Simulation summary

monoclinic CdHgZn2S3Se in Cm; SOGGA11; direction-averaged hole mass mh (harmonic mean): 0.444 m0; ΔE_mix vs. Cm Hg2Zn2S3Se and Cm Cd2Zn2S3Se: -1.397 meV atom⁻¹